Simulation summary

Q: What does CCSD(T)//ωB97X-D3(BJ) give for the gas-phase ligand exchange ZnCl2 + Si2H6 → ZnHCl + SiH3SiH2Cl (remark: not checked against measurements; its basis overbinds saddles with such heavy atoms, so the barrier is probably too low)?
A: The H(TS) − H(separated reactants) at 298 K on the singlet (S = 0) surface is 91.5 kJ mol⁻¹.

Q: What does ωB97M-V/SMD//B3LYP-D4 give for the aqueous cleavage of the Si-H bond of Si(SiH3)(OH)2-H (a cluster model of silicon) by HF (3 further explicit waters, etchant at 1 mol/L, associative path) (remark: this method missed its lab check)?
A: The Gibbs free energy of association of the separated reactants into the reactant complex at 25 °C is 16.4 kJ mol⁻¹, the ΔG$_{TS1}$ referenced to the separate reactants (Si–F bond making and H transfer, T = 25 °C) is 51.1 kJ mol⁻¹, the relative Gibbs energy of the intermediate adduct (25 °C, separated reactants taken as zero) is 43.9 kJ mol⁻¹, the ΔG‡ of TS2 (Si–H scission with H transfer, 25 °C) measured from the separated reactants is 64.4 kJ mol⁻¹ and the Gibbs free energy change from the separated reactants to the product complex at 25 °C is -93.6 kJ mol⁻¹.

Q: What does r²SCAN + Boltzmann transport with a constant mean free path give for Cu$_2$TlTe$_2$ in No. 139 (at the r2SCAN equilibrium geometry) (remark: not checked against measurements)?
A: The orbital contribution to the transverse MR ratio (3-axis avg., B·λ = 100 T·nm) is 1.1 %, the orbital contribution to the transverse MR ratio (3-axis avg., B·λ = 1000 T·nm) is 43 %, the ordinary (orbital) longitudinal magnetoresistance averaged over three axes at a field–mean-free-path product of 100 T nm is 0.79 % and the ordinary (orbital) longitudinal magnetoresistance averaged over three axes at a field–mean-free-path product of 1000 T nm is 25 %.

Task: estimate the rev-vdW-DF2//r²SCAN+rVV10 result for the reaction Cl(g) → Cl(surface) on TiN(111), with a full layer of O in the places of the next N, after adsorbing 6.5 Cl per nm² (surface unit cell of 0.93 nm²) (remark: not checked against measurements; a rebuilt layer, which a real surface needn't reach).
Answer: mean energy of reaction for building up this coverage from zero -2.89 eV

Q: What does r²SCAN give for an In atom (bonded to 6 O; to 5 O without the defect; 2.79 Å from the defect) at interstitial H (charge -1; as a hydroxyl; nearest metals Zn at 2.4 Å, Ga at 2.5 Å, In at 2.5 Å, In at 2.8 Å and Ga at 3.2 Å) in amorphous InGaZnO4 of low density (5.53 g/cm³) (remark: not checked against measurements; a learned potential made the glass; metals trap two of the electrons, and in HSE06 such forms are almost never as stable as charge +1; includes a lasting rearrangement of the glass; without the cell's charged background, about 0.2 eV higher per unit of positive charge; with the core hole its sign may differ)?
A: The In 1s binding energy shift without final-state effects, relative to the In average in the defect-free film is -0.20 eV and the initial-state chemical shift of the In 1s XPS binding energy from the same atom's defect-free value is 0.04 eV.

Q: What does HSE06 ΔSCF give for an O atom (bonded to 1 H at 0.96 Å, 1 Si at 1.71 Å and 1 Hf at 2.24 Å; bonded to the added H; 1.8 Å into the amorphous SiO2 from the interface) at interstitial H (charge +1; 2.3 Å into the amorphous SiO2 from the interface) in a stack of amorphous SiO$_2$ capped with amorphous HfO$_2$ (remark: atoms' shifts narrowly missed their lab check; one small model of the interface; includes a wider rearrangement of the stack; atoms move off their sites)?
A: The XPS binding-energy shift of O 1s from the same atom's defect-free value is 1.43 eV.

Task: estimate the HSE06 on r²SCAN+rVV10 geometries result for a free-standing (110) film of 8 cation layers cut from tetragonal (P42/nmc) HfO2 (indexed on a 3.6 × 3.6 × 5.2 Å cell, with 2 × (O replaced by 2 F) on each face per 26 Å² cell) (remark: not checked against measurements; it may have no barrier to the lower form; only metastable).
Answer: surface energy (mean of both faces, relative to the crystal and free HF and H2O at 0 K) -1.49 J/m^2, total energy referenced to the monoclinic (P21/c) bulk crystal and isolated HF and H$_2$O at T = 0 K -147.5 meV per cation, surface reaction energy for HF on the bare film, per O swapped for 2 F with H$_2$O eliminated (negative if downhill) -2.601 eV, magnitude of the vacuum-level offset between the two faces 0.03 eV and shift in bulk-based ionization potential from the bare-slab value (averaged over both surfaces) 0.02 eV

Task: estimate the one-shot HSE06 on r²SCAN+rVV10 orbitals and geometries result for a free-standing (001) film of 10 cation layers cut from rutile (P42/mnm) TiO2 (2×2 cell, with 2 NH3 taken up on each face per 84 Å² cell) (remark: not checked against measurements; sensitive to the arrangement of H).
Answer: shift in bulk-based ionization potential from the bare-slab value (averaged over both surfaces) -0.60 eV

Task: estimate the rev-vdW-DF2//r²SCAN+rVV10 result for a neutral Al atom on Ga's site in clean GaAs(110) (1.35 nm² cell) (remark: r2SCAN+rVV10 missed its lab check).
Answer: segregation energy, 6th atomic layer → first (top) atomic layer (negative = favourable) 0.23 eV, segregation energy from the sixth atomic layer to the second atomic layer, negative if favourable -0.01 eV, ΔE$_{seg}$ from layer 6 to layer 3, negative when the atom prefers layer 3 0.01 eV and ΔE(6→4), negative when favorable 0.00 eV

Task: estimate the PBEsol result for a single Au adatom on Cu(100) (remark: the same calculation in r2SCAN+rVV10 missed its lab check on metal adatoms).
Answer: ΔE$_{ads}$ from the free atom (negative = exothermic) -3.650 eV

Task: estimate the r²SCAN ΔSCF on r²SCAN+rVV10 geometries result for an O atom (in OH; bonded to H, and to 3 Ru of the surface) of reacted MeSO3H (split into CH3O2S (on Ru) and OH (on Ru)) on bare Ru(0001) (coverage 0.99 per nm²) (remark: not checked against measurements; other products may be lower).
Answer: core-level O 1s binding-energy shift (relative to O bonded to H and S in gaseous MeSO3H, after adding the adsorbate-free surface's work function) -3.85 eV, initial-state part of the O 1s shift (relative to O bonded to H and S in gaseous MeSO3H, after adding the adsorbate-free surface's work function) 0.02 eV and final-state (screening) part of the O 1s shift (relative to O bonded to H and S in gaseous MeSO3H, after adding the adsorbate-free surface's work function) -3.87 eV

Q: What does r²SCAN give for InHg$_{10}$Ba$_3$ in No. 71 (cell setting with a < b < c)?
A: The lattice constant a is 5.237 angstrom, the b-axis length is 10.085 angstrom and the cell length c is 15.241 angstrom.